Simulation summary

Q: What does GFN1-xTB (tight binding) give for Ge3C (space group R-3m, rhombohedral) (+2.4% biaxial strain parallel to (0001))?
A: The lowest Γ-point phonon frequency excluding acoustic modes (imaginary reported as negative) is 46.98 cm^-1.